At the r²SCAN + SOC level, Ti<sub>4</sub>Pd<sub>3</sub>CaO<sub>12</sub> (Im-3, cubic) (remark: The undoped crystal's own electrons and holes change the coefficient by 10 μV/K or more up to 10¹⁹ per cm³ at 600 K and up to 10²⁰ at 900 K, and the second set's often at heavier doping and lower temperature too. Those values, of which some even have their sign reversed, hang on the gap, and on giving electrons and holes the same relaxation time. r2SCAN usually makes a gap too narrow. HSE06 gives these bands a gap of 2.12 eV; The holes are so heavy that they may hop rather than move in bands, which the calculation assumes) shows a undoped carriers of each sign (600 K) of 5.5e+17 per cm³ and a undoped carriers of each sign (900 K) of 1.4e+19 per cm³. At the r²SCAN + SOC level, TlSe-type TlS (remark: The undoped crystal's own electrons and holes change the coefficient by 10 μV/K or more up to 10¹⁸ per cm³ at 600 K and up to 10¹⁹ at 900 K, and the second set's often at heavier doping and lower temperature too. Those values, of which some even have their sign reversed, hang on the gap, and on giving electrons and holes the same relaxation time. r2SCAN usually makes a gap too narrow. HSE06 gives these bands a gap of 1.04 eV) shows a undoped carriers of each sign (300 K) of 1.3e+14 per cm³, a undoped carriers of each sign (600 K) of 1.3e+17 per cm³ and a undoped carriers of each sign (900 K) of 1.9e+18 per cm³. At the HSE06 + SOC level, ordered Ge<sub>0.25</sub>Si<sub>0.75</sub> (P-4m2, tetragonal) shows a undoped carriers of each sign (600 K) of 5.4e+15 per cm³ and a undoped carriers of each sign (900 K) of 2.2e+17 per cm³. At the r²SCAN + SOC level, BaU2O7 (I41/amd) (remark: The holes are so heavy that they may hop rather than move in bands, which the calculation assumes) shows a undoped carriers of each sign (900 K) of 1.3e+16 per cm³. According to HSE06 + SOC, ordered Cd<sub>0.6</sub>Zn<sub>0.4</sub>Te<sub>0.2</sub>Se<sub>0.8</sub> (Imm2, orthorhombic) has a undoped carriers of each sign (900 K) of 1.1e+16 per cm³. According to r²SCAN + SOC, BeAs2 (P21/c) (remark: The undoped crystal's own electrons and holes change the coefficient by 10 μV/K or more up to 10¹⁸ per cm³ at 900 K, and the second set's often at heavier doping and lower temperature too. Those values hang on the gap, and on giving electrons and holes the same relaxation time. r2SCAN usually makes a gap too narrow. HSE06 gives these bands a gap of 1.40 eV) has a undoped carriers of each sign (600 K) of 6.2e+15 per cm³ and a undoped carriers of each sign (900 K) of 3e+17 per cm³. At the r²SCAN + SOC level, Bi<sub>4</sub>GeS<sub>7</sub> (Cm, monoclinic) (remark: The undoped crystal's own electrons and holes change the coefficient by 10 μV/K or more up to 10¹⁹ per cm³ at 600 K and up to 10²⁰ at 900 K, and the second set's often at heavier doping and lower temperature too. Those values, of which some even have their sign reversed, hang on the gap, and on giving electrons and holes the same relaxation time. r2SCAN usually makes a gap too narrow. HSE06 gives these bands a gap of 0.56 eV) shows a undoped carriers of each sign (300 K) of 2.8e+16 per cm³, a undoped carriers of each sign (600 K) of 2.4e+18 per cm³ and a undoped carriers of each sign (900 K) of 1.4e+19 per cm³. According to HSE06 + SOC, SnHgAg<sub>2</sub>Te<sub>2</sub>S<sub>2</sub> (C2, monoclinic) has a undoped carriers of each sign (300 K) of 3.5e+13 per cm³, a undoped carriers of each sign (600 K) of 3.8e+16 per cm³ and a undoped carriers of each sign (900 K) of 5.9e+17 per cm³. At the r²SCAN + SOC level, Bi2S3 (R-3c) (remark: The undoped crystal's own electrons and holes change the coefficient by 10 μV/K or more up to 10¹⁸ per cm³ at 600 K and up to 10¹⁹ at 900 K, and the second set's often at heavier doping and lower temperature too. Those values hang on the gap, and on giving electrons and holes the same relaxation time. r2SCAN usually makes a gap too narrow. HSE06 gives these bands a gap of 0.86 eV) shows a undoped carriers of each sign (600 K) of 1.6e+17 per cm³ and a undoped carriers of each sign (900 K) of 2.6e+18 per cm³. At the HSE06 + SOC level, MoZnN<sub>2</sub> (P6<sub>3</sub>mc, hexagonal) shows a undoped carriers of each sign (300 K) of 6e+14 per cm³, a undoped carriers of each sign (600 K) of 3.2e+17 per cm³ and a undoped carriers of each sign (900 K) of 3.5e+18 per cm³. At the r²SCAN + SOC level, AgLaOS (P4/nmm, tetragonal) shows a undoped carriers of each sign (900 K) of 1.4e+15 per cm³. According to HSE06 + SOC, antiperovskite SnCa<sub>3</sub>O has a undoped carriers of each sign (300 K) of 2.5e+16 per cm³, a undoped carriers of each sign (600 K) of 8.8e+17 per cm³ and a undoped carriers of each sign (900 K) of 4.2e+18 per cm³.